Computed values

- four-coordinate vacancy next to Al in HfO2 (Δμ(O) = −2 eV): HSE06 energy depth of the first captured electron 1.69 eV, E_rel (first electron) 1.42 eV, defect correlation energy U 0.226 eV